crystal, symmetry, system, method, remark, result
CdI2-type silicon disulfide, P-3m1, -, r2SCAN with spin–orbit coupling, -, undoped carriers of each sign (900 K) 1.1e+16 per cm³
orthorhombic lanthanum magnesium sulfide (La2MgS4), Pnma, T = 600 K, r2SCAN+rVV10, -, lattice thermal conductivity (a) 0.95 W/(m K); lattice thermal conductivity (b) 1.6 W/(m K); lattice thermal conductivity (c) 1.4 W/(m K)
triclinic ZnIn2SeS3, P1, -, r2SCAN and r2SCAN+rVV10, signs depend on the cell's orientation, ions' part of the Pockels coefficient (r63) -1.02 pm/V; ions' part of the Pockels coefficient (r52) -0.52 pm/V; ions' part of the Pockels coefficient (r41) -0.50 pm/V; ions' part of the Pockels coefficient (r43) -0.19 pm/V; ions' part of the Pockels coefficient (r22) -0.23 pm/V; ions' part of the Pockels coefficient (r62) -0.13 pm/V
monoclinic OsSbSe, P21/c, -, HSE06 with spin–orbit coupling, -, "undoped conductivity over relaxation time (best conducting, 900 K) 0.00077 ×10¹⁸ per Ω m s; undoped conductivity over relaxation time (second, 900 K) 0.00070 ×10¹⁸ per Ω m s; undoped conductivity over relaxation time (third, 900 K) 0.00039 ×10¹⁸ per Ω m s"
Ba2CaB6O12, R-3, at 300 K, r²SCAN, -, frequency below which heat is carried (50%) 49 cm-1; frequency below which heat is carried (90%) 110 cm-1
SnTa3S6, P63/mcm, -, r²SCAN, -, plasma energy 2.4 eV; root mean square Fermi speed 0.43 ×10⁶ m/s; states of both spins at Fermi level 0.25 per eV per atom; electron phonon coupling lambda 0.38; transport electron phonon coupling 0.36; phonon energy below which half of the transport coupling lies 14 meV
Hf3Pd4As4, Pm, -, HSE06 with spin–orbit coupling, -, "undoped conductivity over relaxation time (best conducting, 300 K) 31 ×10¹⁸ per Ω m s; undoped conductivity over relaxation time (best conducting, 600 K) 33 ×10¹⁸ per Ω m s; undoped conductivity over relaxation time (best conducting, 900 K) 37 ×10¹⁸ per Ω m s; undoped conductivity over relaxation time (second, 300 K) 22 ×10¹⁸ per Ω m s; undoped conductivity over relaxation time (second, 600 K) 24 ×10¹⁸ per Ω m s; undoped conductivity over relaxation time (second, 900 K) 25 ×10¹⁸ per Ω m s"
MgFeGaO4, Imma, -, r2SCAN+U, -, rms displacement along one axis at 0 K (Mg) 0.048 Å; rms displacement along one axis at 0 K (Fe) 0.038 Å; rms displacement along one axis at 0 K (Ga) 0.036 Å; rms displacement along one axis at 0 K (O) 0.052 Å